## orthorhombic calcium copper oxide (CaCu2O3) in Cmmm, orthorhombic
r2SCAN+U results
phonon mean free path at 50% cumulative lattice thermal conductivity at 300 K (BTE, r2SCAN+U): 9.1 nm
Γ_4ph/Γ_total of heat-carrying phonons at 300 K (r2SCAN+U, BTE): 14.1 %